Computed values

Crystal  Space group  Theory  Remark  Result  experimental value
LaP (100) covered by Ba2ZnN2 (001)  -  r2SCAN+rVV10  -  work of separation (WoS) 1.50 J m-2; smallest cross-interface atomic separation 2.54 angstrom; interface dipole barrier -3.38 eV  -
PtSi (100)/BaF2 (110) interface  -  r2SCAN+rVV10 with HSE06 band edges  this method failed a lab check: a barrier's change between two metals on one substrate  barrier height Φ_Bn 3.27 eV; barrier height Φ_Bp 5.56 eV  -
I4/mcm BaTe2(100) on Pmn21 Cu2ZnSiS4(010)  -  r2SCAN+rVV10  -  work of separation (WoS) 0.450 J m-2; smallest cross-interface atomic separation 2.55 angstrom; interface dipole barrier 0.00622 eV  -
P63/mmc Ti(0001) on I-4m2 KGa3(110)  -  r2SCAN+rVV10  this method failed a lab check: work of separation  work of separation (WoS) 2.21 J m-2  -
Pm-3m RbHgF3(100) on Aea2 Si2CN4(100)  -  r2SCAN+rVV10  -  work of separation (WoS) 1.88 J m-2; smallest cross-interface atomic separation 1.60 angstrom; interface dipole barrier -1.43 eV  -
Sm on AlSb(110)  -  DFT (r2SCAN)  -  interfacial energy per unit area (γ_int) -1.28 J m-2  -
KAs (001) on a LuVO4 (100) substrate  -  r2SCAN+rVV10 with HSE06 band edges  -  valence band lineup (KAs measured from LuVO4) 3.80 eV; conduction band lineup (KAs measured from LuVO4) 0.722 eV  -
SrGa4 (103)/Ag2ZnSnS4 (103) interface  -  r2SCAN+rVV10 with HSE06 band edges  this method failed a lab check: a barrier's change between two metals on one substrate  barrier height Φ_Bn -0.0519 eV; barrier height Φ_Bp 1.38 eV  -
monolayer HfSe2 on Au(110)  -  r2SCAN+rVV10 with HSE06 band edges  this method failed a lab check: a barrier's change between two contacts, against spectra  barrier height Φ_Bn 0.228 eV; barrier height Φ_Bp 0.908 eV  -
cubic C (100) covered by ZnCr2O4 (100)  -  r2SCAN+rVV10  -  smallest cross-interface atomic separation 1.23 angstrom; interface dipole barrier 0.0517 eV  -
Bi2GeO5  #36  DFT (r2SCAN)  -  lattice mismatch strain with Ge(001) at the best simple match 5.0 %  -
bilayer with YOBr on top of GeBi2Te4  -  r2SCAN+rVV10  -  interlayer binding energy 11.6 meV Å⁻²; separation between the two sheets 3.65 angstrom; interfacial dipole step ΔV -0.0987 eV  -
BaWO4 (001) covered by Ge (100)  -  r2SCAN+rVV10  -  work of separation (WoS) 0.649 J m-2; smallest cross-interface atomic separation 2.00 angstrom; interface dipole barrier 1.43 eV  -
MgO (100) covered by Ba2Nb5O9 (001)  -  r2SCAN+rVV10  -  smallest cross-interface atomic separation 2.16 angstrom; interface dipole barrier 0.190 eV  -
ZnSnO3 (11-20) covered by Al (100)  -  r2SCAN+rVV10  this method failed a lab check: work of separation  work of separation (WoS) 2.70 J m-2  -
GaAs–GaAsP (P content 68.75%) heterointerface, pseudomorphic on GaAs(001)  -  HSE06 + SOC  -  conduction band lineup (GaAs0.3125P0.6875 measured from GaAs) 0.176 eV; valence band lineup (GaAs measured from GaAs0.3125P0.6875) 0.176 eV; calculated bandgap of GaAs 1.30 eV; calculated bandgap of GaAs0.3125P0.6875 1.66 eV  -
NaMgAs (001) on an AlInP2 (100) [zincblende (110)] substrate  -  r2SCAN+rVV10 with HSE06 band edges  -  valence band lineup (NaMgAs measured from AlInP2) 1.17 eV; conduction band lineup (NaMgAs measured from AlInP2) 0.736 eV  -
Fm-3m Cu(110) on Fm-3m HfO2(110)  -  r2SCAN+rVV10  -  smallest cross-interface atomic separation 1.98 angstrom; interface dipole barrier 1.68 eV  -
ScNi2 (100) covered by Li (100)  -  r2SCAN+rVV10  -  work of separation (WoS) 2.13 J m-2; smallest cross-interface atomic separation 2.58 angstrom; contact potential difference Φ(Li) − Φ(ScNi2) -1.27 eV  -
tetragonal BaTiO3 (110) covered by TiS3 (001)  -  r2SCAN+rVV10  -  work of separation (WoS) 0.329 J m-2; smallest cross-interface atomic separation 2.84 angstrom; interface dipole barrier -0.0178 eV  -
Pm-3m ScPt3(111) on P-6m2 WC(11-20)  -  r2SCAN+rVV10  -  work of separation (WoS) 4.83 J m-2; smallest cross-interface atomic separation 2.20 angstrom; contact potential difference Φ(ScPt3) − Φ(WC) 0.0347 eV  -
P63cm YInO3(11-20) on F-43m ZnSe(110)  -  r2SCAN+rVV10 with HSE06 band edges  -  valence band lineup (YInO3 measured from ZnSe) -1.53 eV; conduction band lineup (YInO3 measured from ZnSe) -0.295 eV  -
MgF2 (100) covered by NdRhO3 (011), lattice match 2  -  r2SCAN+rVV10  -  work of separation (WoS) 1.03 J m-2; smallest cross-interface atomic separation 2.06 angstrom; interface dipole barrier -1.94 eV  -
Cu (110)/Cu2O (110) interface  -  r2SCAN+rVV10 with HSE06 band edges  this method failed a lab check: a barrier's change between two metals on one substrate  barrier height Φ_Bn 0.891 eV; barrier height Φ_Bp 1.06 eV  Cu on Cu2O: Schottky barrier for holes 0.75 eV (p-type)
rock salt strontium polonide  -  DFT (r2SCAN)  -  net magnetization 0.00 μ_B/atom  -
Fm-3m KCl(100) on P-3m1 SnS2(0001)  -  r2SCAN+rVV10  -  work of separation (WoS) 0.211 J m-2; smallest cross-interface atomic separation 3.49 angstrom; interface dipole barrier -0.0651 eV  -
TiS2 (0001) covered by CaGa4O7 (20-1)  -  r2SCAN+rVV10  -  work of separation (WoS) 0.0385 J m-2; smallest cross-interface atomic separation 2.37 angstrom; interface dipole barrier 0.650 eV  -
orthorhombic BaTiO3 (100) on a Cs2Se3 (010) substrate  -  r2SCAN+rVV10 with HSE06 band edges  -  valence band lineup (BaTiO3 measured from Cs2Se3) -2.01 eV; conduction band lineup (BaTiO3 measured from Cs2Se3) -0.132 eV  -
SiC (110) (F-43m) covered by BaPd (010)  -  r2SCAN+rVV10  -  smallest cross-interface atomic separation 2.51 angstrom; interface dipole barrier -2.56 eV  -
PbI2 (0001) [4H polytype] covered by As2Te3 (100)  -  r2SCAN+rVV10  -  work of separation (WoS) 0.164 J m-2; smallest cross-interface atomic separation 3.79 angstrom; interface dipole barrier 0.0522 eV  -
cubic C (100) covered by HfC (100)  -  r2SCAN+rVV10  this method failed a lab check: work of separation  work of separation (WoS) 2.02 J m-2  -
La deposited on AlSb (001)  -  r2SCAN with HSE06 band edges  this method failed a lab check: a barrier's change between two contacts on one III–V crystal; this method failed a lab check: a barrier's change between two nitrides or other such compounds on Si or Ge  barrier height Φ_Bn 0.433 eV; barrier height Φ_Bp 1.14 eV  -